{"compound": "Fe3AlGe2", "space_group": "P6/mmm", "method": "DFT-LDA", "electronic DOS in a window of about ±0.2 eV centered on the Fermi energy [states/eV per atom]": 0.602, "spin polarization ratio near the Fermi energy [%]": -57.91, "max. atomic spin moment m_s [μB]": 1.437}
{"compound": "Ta2In2C", "space_group": "R-3m", "system": "lattice fixed to that of Zr2In2C", "method": "HSE", "electronic DOS in a window of about ±0.2 eV centered on the Fermi energy [states/eV per atom]": 0.309}
{"compound": "AuSnBi", "space_group": "Cm", "method": "r²SCAN", "electronic DOS in a window of about ±0.2 eV centered on the Fermi energy [states/eV per atom]": 0.310, "mean magnitude of the group velocity on the Fermi surface [10⁵ m/s]": 7.620}
{"compound": "Cd8Cu", "space_group": "C2/m", "method": "WC", "electronic DOS in a window of about ±0.2 eV centered on the Fermi energy [states/eV per atom]": 0.272}